DFT results

r2SCAN with HSE06 band edges run on zircon-type ZrSiO₄, W at the Zr position (W_Zr), under the most favourable growth conditions for the dopant, Δμ_W = -0.04 eV and Δμ_Zr = -5.22 eV relative to the elemental phases (remark: not checked against measurements) finished: defect formation energy ΔHD,q (q = +2, EF = EV) = -4.57 eV, defect formation energy ΔHD,q (q = +1, EF = EV) = -1.90 eV, defect formation energy ΔHD,q (q = 0, EF = EV) = 2.10 eV, defect formation energy ΔHD,q (q = -1, EF = EV) = 8.03 eV, defect formation energy ΔHD,q (q = -2, EF = EV) = 14.67 eV, energy of defect formation with the Fermi level at the gap centre = 1.33 eV
HSE06 run on ordered AlSb₀.₁₂₅As₀.₈₇₅ [F4̄3m, #216], P at an interstitial site (Pᵢ), ordered structure, atoms exchanged with the bulk elements (remark: a lower state may be missing; the guest may have taken a host atom's site; not checked against measurements) finished: defect formation energy ΔHD,q (q = +3, EF = EV) = 2.01 eV
r2SCAN with HSE06 band edges run on tetragonal BTO [P4mm, #99], Pd at the Ti position (Pd_Ti), under the most favourable growth conditions for the dopant, Δμ_Pd = -0.08 eV and Δμ_Ti = -8.63 eV relative to the elemental phases (remark: the perfect host is probably unstable at 0 K; not converged with the cell's size; a lower state may be missing; the defect may not keep this charge in a larger cell; not checked against measurements) finished: defect formation energy ΔHD,q (q = -4, EF = EV) = 11.04 eV
HSE06 run on zinc-blende ZnS [F4̄3m, #216], W at an interstitial site (Wᵢ), μi = μi(pure element) for every species (remark: a lower state may be missing; a hybrid suits this metal reservoir poorly; not checked against measurements) finished: defect formation energy ΔHD,q (q = -1, EF = EV) = 10.22 eV
r2SCAN with HSE06 band edges + a hydrogenic model with r2SCAN's band mass run on rutile GeO2 [P42/mnm], interstitial K, in the growth that favours it most, with chemical potentials relative to the elements of -2.24 eV for K (remark: a lower state may be missing; not checked against measurements) finished: defect formation energy ΔHD,q (q = 0, EF = EV) = 10.48 eV
HSE06 run on ordered In₀.₂₅Al₀.₇₅As [P4̄3m, #215], Au at the Al position (Au_Al), ordered structure, atoms exchanged with the bulk elements (remark: a lower state may be missing; not checked against measurements) finished: defect formation energy ΔHD,q (q = +1, EF = EV) = 2.64 eV, defect formation energy ΔHD,q (q = 0, EF = EV) = 2.92 eV